Computed values

Calculations on MgLa2FeO6 (C2/m, no. 12) with DFT-r2SCAN yield a largest spin moment on one atom of 1.774 μB.